{"formula": "polar o-phase (Pca21) ZrO2 (111) film with 5 layers of metal ions and vacuum on both sides", "case": "polar along c, each face carrying 1 HCl per 46 Å² surface cell", "xc": "r2SCAN+rVV10", "remark": "not checked against measurements; it may have no barrier to the lower form; only metastable", "polar displacement in the middle of the film as a fraction of the bulk value, along the bulk displacement direction [%]": 70, "modulus of the in-plane polar displacement uIP (cations relative to anions, slab centre) [Å]": 0.203, "cation off-centring towards the positive face, measured relative to the anions at the film centre [Å]": 0.064}
{"formula": "polar o-phase (Pca21) HfO2 (110) film with 4 layers of metal ions and vacuum on both sides", "case": "polar along c, both faces bare", "xc": "r2SCAN+rVV10", "remark": "not checked against measurements", "polar displacement in the middle of the film as a fraction of the bulk value, along the bulk displacement direction [%]": 80, "modulus of the in-plane polar displacement uIP (cations relative to anions, slab centre) [Å]": 0.230, "mid-film cation–anion polar displacement (out-of-plane magnitude) [Å]": 0.000}
{"formula": "polar o-phase (Pca21) Hf0.5Zr0.5O2 (110) film with 8 layers of metal ions and vacuum on both sides", "case": "polar axis: c, cation order: alternating Hf/Zr planes, biaxial strain: -3%, adsorbates: none", "xc": "r2SCAN+rVV10", "remark": "not checked against measurements; it may have no barrier to the lower form; only metastable", "polar displacement in the middle of the film as a fraction of the bulk value, along the bulk displacement direction [%]": 94, "modulus of the in-plane polar displacement uIP (cations relative to anions, slab centre) [Å]": 0.305, "mid-film cation–anion polar displacement (out-of-plane magnitude) [Å]": 0.000}